DD-r2SCAN gives Sr_Hf in monoclinic HfO₂ (No. 14) (spin state with total moment 2 μB for defect charge +2 and 1 μB for defect charge +1, metastable form of the defect at charge +2) (remark: from an extrapolated curve; such values missed their lab check) a structural relaxation energy of the q = +2 state from the atomic positions of the q = +1 state of 1.17 eV and a S_HR in charge state +2, from the geometry of charge state +1 of 39.